bare TiN(100) surface, tricarbonyl(trimethylenemethane)ruthenium adsorbed on a full inhibitor layer of trimethoxy(phenyl)silane (bound by SiPh(OMe)3 → SiC8H11O2* + CH3O*; 1.1 per nm²), at a gas pressure of 10 Pa, in a 1.78 nm² simulation cell by transition-state theory on rev-vdW-DF2//r2SCAN+rVV10 (remark: not checked against measurements; the adsorbed precursor has a lower state, perhaps behind a barrier; with estimated vibrations) → log10(θ) at adsorption-desorption equilibrium for the intact molecule, 250 °C, reactions ignored -9.6
amorphous HfO2 surface with an OH density of 6.7 nm⁻², HfCl4 adsorbed on a full inhibitor layer of benzotriazole (bound by benzotriazole + OH* → C6H4N3* + H2O; 4.2 per nm²), less one molecule per cell,, at a gas pressure of 10 Pa, in a 1.19 nm² simulation cell by transition-state theory on rev-vdW-DF2//r2SCAN+rVV10 (remark: not checked against measurements; it binds more strongly between the inhibitors; one patch of a glass that a learned potential made; rates may be too high at low temperature; with estimated vibrations) → log10(θ) at adsorption-desorption equilibrium for the intact molecule, 250 °C, reactions ignored -6.5
amorphous SiO2 with 4.1 OH per nm², (cyclopentadienyl)tris(dimethylamido)hafnium adsorbed on a full inhibitor layer of octylphosphonic acid (bound by OctPO3H2 + OH* → PC8H18O3* + H2O; 4.1 per nm²), 1.45 nm² cell, gas at 10 Pa by transition-state theory on HSE06-D3(BJ)//r2SCAN+rVV10 (remark: not checked against measurements; one patch of a glass that a learned potential made; the slab has a lower form; with estimated vibrations) → log10(θ) at adsorption-desorption equilibrium for the intact molecule, 250 °C, reactions ignored -9.5
clean W(110) surface, trimethylaluminium adsorbed on a full inhibitor layer of butanethiol (bound by BuSH → C4H9S* + ½ H2; 6.1 per nm²), less one molecule per cell,, at a gas pressure of 10 Pa, in a 1.48 nm² simulation cell by transition-state theory on optB88-vdW//r2SCAN+rVV10 (remark: not checked against measurements; the reference layer relaxed to a lower form; with estimated vibrations) → log10(θ) at adsorption-desorption equilibrium for the intact molecule, 250 °C, reactions ignored -7.3
bare Ru(0001), Co(CO)3(NO) adsorbed on a full inhibitor layer of (dimethylamino)trimethylsilane (bound by SiMe3(NMe2) → SiC5H14N* + ½ H2; 1.9 per nm²), less one molecule per cell,, 1.57 nm² cell, gas at 10 Pa by transition-state theory on rev-vdW-DF2//r2SCAN+rVV10 (remark: not checked against measurements; with estimated vibrations) → log10(θ) at adsorption-desorption equilibrium for the intact molecule, 250 °C, reactions ignored 0.0
clean Cu(110) surface, MoCl5 adsorbed on a full inhibitor layer of (dimethylamino)trimethylsilane (bound by SiMe3(NMe2) → SiC5H14N* + ½ H2; 1.9 per nm²), at a gas pressure of 10 Pa, in a 1.08 nm² simulation cell by transition-state theory on optB88-vdW//r2SCAN+rVV10 (remark: not checked against measurements; the inhibitors move aside, over an unknown barrier; with estimated vibrations) → log10(θ) at adsorption-desorption equilibrium for the intact molecule, 400 °C, reactions ignored 0.0